Simulation summary

We ran HSE06 (VASP, unrelaxed) on B substituting for Si in plane 4 (site 2, 4 Si neighbors) at the a-Ti₀.₅₀Si₀.₅₀/Si interface, sample 5 and found that its segregation energy from the bulk is -0.89 eV and its shift of the electron barrier is 0.743 eV.

We ran r²SCAN (VASP, on a learned potential's structure, cutoff ev: 450, mesh ang: 32, semicore: True) on a Σ17(410) GB in Mo and found that its boundary energy is 2.159 J/m².

When a Σ5 twist (100) grain boundary in Cu with its roomy atom taken out is calculated with DFT-r2SCAN, the segregation energy per defect is -0.747 eV, the boundary energy is 1.041 J/m² and the excess volume is 0.428 Å.

We ran LDA (Quantum ESPRESSO, on a learned potential's structure, mesh ang: 32) on the Mo Σ7(123) GB with S substituting for Mo at the compressed site (2× supercell) and found that its segregation energy per defect is -2.00 eV and its boundary energy is 1.21 J/m².

We ran HSE06 (our DFT code, unrelaxed) on a-Ti₀.₅₀(Si,Ge)0.50/Si₀.₅Ge₀.₅ (contact sample 2, dopant: P on Ge, plane 4, site 3, NN: 1 Ge, 3 Si) and found that its segregation energy from the bulk is -0.34 eV and its shift of the electron barrier is -0.431 eV.

We ran HSE06 (VASP, on a learned potential's structure) on the phosphorus migration step along an O-Si⁴⁺-O unit with 150° and 133° Si-O-Si bridges in the amorphous SiO₂ network (structure D, around site 128) and found that its energy change in the hop is -3.04 eV.

When the O–Si(IV)–O hopping pathway for selenium at the interface between Si(001) and SiO₂ (structure B, around site no. 21, Si–O–Si bridges of 150° and 141°) is calculated with PET-MAD (a learned potential, repeats: 2x2x1), the migration barrier is 0 eV.

We ran r²SCAN (VASP, relaxed, k points: 3) on B for Ge in the film (site 5, with 2 Ti, 2 Ge and 2 Si as neighbours) at a contact of amorphous Ti0.50(Si,Ge)0.50 on Si0.5Ge0.5, wide sample 9 and found that its segregation energy from the bulk is 0.07 eV, its shift of the electron barrier is -0.001 eV and its volume added by the dopant is -13.8 Å³.

When O/Al/Mo/Al(111) at +2% strain is calculated with the mean of r²SCAN and BEEF-vdW, the O adsorption energy at 1/4 ML is -4.24 eV, the O adsorption energy from 1/4 to 1/2 ML is -4.55 eV, the change in work function at 1/4 ML is -0.07 eV, the upright O vibration at 1/4 ML is 366 cm⁻¹ and the energy of swapping the top two layers under oxygen is 0.99 eV/atom.

When O/V(110) at -3% strain is calculated with RPA (VASP), the O adsorption energy at 1/4 ML is -5.00 eV and the O adsorption energy from 1/4 to 1/2 ML is -4.14 eV.

We ran r²SCAN (our DFT code, four layers) on O adsorbed on monolayer Tc on Co/Ru(0001) and found that its O adsorption energy from 1/2 to 1 ML is -3.20 eV.

When O adsorbed on monolayer Mo on Pt(111) is calculated with r²SCAN (VASP, four layers), the O adsorption energy at 1/4 ML is -4.37 eV and the O adsorption energy from 1/4 to 1/2 ML is -4.37 eV.

We ran r²SCAN (VASP, on a learned potential's structure, cutoff ev: 450, mesh ang: 32, semicore: True) on a Σ9(114) tungsten grain boundary with silicon in interstice 1 and carbon in interstice 3 and found that its segregation energy per defect is -1.58 eV and its boundary energy is 0.26 J/m².

We ran kinetic Monte Carlo on the mean of r²SCAN and BEEF-vdW on oxygen on Mo_ML/W(110) exposed to 300 L O₂ at 600 K and found that its oxygen coverage is 1 ML.

When O* on the Cu(111)-supported Co monolayer with +3% applied strain is calculated with RPA (VASP, k points: 12), the O adsorption energy at 1/4 ML is -2.66 eV.

We ran DFT-r2SCAN on the Sb dopant occupying Si site 1 in plane 1 of an amorphous Ni₀.₅₀Si₀.₅₀ contact to Si (1 Ni and 3 Si nearest neighbors, sample 4) and found that its volume added by the dopant is 8.12 Å³, its energy left once the dopant is taken out is 0.00070 eV and its volume change left once the dopant is taken out, in size is 0.32 Å³.

We ran kinetic Monte Carlo on r²SCAN (VASP, hop ceiling: 3, runs: 32) on oxygen on Ti(0001), after 33.4 L of O2 at 450 K and found that its oxygen coverage is 0.50 ML.

We ran the mean of r²SCAN and BEEF-vdW on O2 on Ru(0001), with oxygen at 1/4 ML and found that its O2 dissociation barrier is 0.00 eV, its O2 dissociative adsorption energy is -4.30 eV and its work function before O2 arrives is 5.36 eV.

When the S diffusion hop along the Ge–Si¹⁺–O path with Ge on the Si⁰ site in Si(110)/SiO₂ interface model C (entry 45, d(Si–Si) = 2.39 Å, ∠Si–O–Si = 141°) is calculated with r²SCAN (VASP, on a learned potential's structure, repeats: 2x2x1, spin orbit: False), the formation energy relative to the atom in crystalline Si is -0.56 eV.

We ran r²SCAN (our DFT code, on a learned potential's structure) on a Σ3(112) CSL boundary in Ir hosting nitrogen in interstitial void no. 1 and found that its specific resistance is 0.568 fΩ m².

We ran HSE06 (VASP, free layers: 2, layers: 4) on oxygen on Ag(111) at -2% strain and found that its O adsorption energy at 1/4 ML is 0.03 eV and its change in work function at 1/4 ML is 1.4 eV.

We ran CCSD(T) (Psi4, jul-cc-pV(D+d)Z) on (H₃C)₃Si–OH + HF and found that its reaction energy is -0.530 eV.

When the insertion of SiHCl into H3Ge-OH is calculated with MP2 (PySCF), the reaction energy is -291.18 kJ/mol.

We ran r²SCAN (our DFT code, on a learned potential's structure, cutoff ev: 550, lead ang: 30, mesh ang: 48, transmission mesh ang: 260) on the B-segregated Σ5(210) boundary in Ir (interstitial position 1) and found that its specific resistance is 0.501 fΩ m².

When a (101̄1) Ru grain boundary containing one C atom in each of interstitial voids 2 and 3 is calculated with LDA (VASP, on a learned potential's structure, grain ang: 16, mesh ang: 48, relaxed ang: 10), the segregation energy per defect is -0.47 eV and the boundary energy is -0.52 J/m².

We ran BEEF-vdW (Quantum ESPRESSO, free layers: 2, k points: 12, layers: 4) on O₂ on Pt(1 ML)/Ru(0001) with 1/4 ML O* and found that its O2 dissociation barrier is 1.17 eV, its O2 dissociative adsorption energy is 0.68 eV and its work function before O2 arrives is 6.28 eV.

We ran DFT-HSE06 on O hopping along Si⁴⁺-O-Si⁴⁺ in amorphous SiO2, model C (across 14: Si-O-Si 127°) and found that its formation energy relative to the atom in crystalline Si is 4.69 eV, its energy change in the hop is 0.000 eV and its migration barrier is 1.18 eV.

When the carbon diffusion step along Si(2+)-O-Si(4+) at a rough SiO₂-on-Si(001) interface (across 26, Si-O-Si angle 159 degrees) is calculated with r²SCAN (CP2K, on a learned potential's structure), the formation energy relative to the atom in crystalline Si is 4.07 eV, the energy change in the hop is 0.400 eV and the migration barrier is 0.4 eV.

When the Si jump along the N–O–Si(IV) linkage at the -0.1%-strained Si(110)–SiO₂ interface (N on the Si(III) site, model A, crossing no. 1, Si–O–Si angle of 125°) is calculated with HSE06 (VASP, on relaxed structures, arrangements: 3, test path: True), the migration barrier is 4.12 eV.

We ran DFT-r2SCAN on the Se dopant occupying Si site 4 in plane 2 of an amorphous Co₀.₅₀Si₀.₅₀ contact to Si (1 Co and 4 Si nearest neighbors, sample 2) and found that its volume added by the dopant is 9.13 Å³, its energy left once the dopant is taken out is 0.0011 eV and its volume change left once the dopant is taken out, in size is 0.031 Å³.

When chemisorbed oxygen on Zr(0001) is calculated with r²SCAN (VASP, free layers: 2, k points: 12, layers: 4), the O adsorption energy at 1/4 ML is -6.30 eV and the upright O vibration at 1/4 ML is 435 cm⁻¹.

When F₂(H₃SiO)Si-OCF splitting off CO is calculated with B3LYP-D4 (Psi4), the reaction energy is -2.280 eV.